GGA-PBEsol predicts that tetragonal FrNa2AsS4 (I-42m) has a static dielectric constant of 7.5.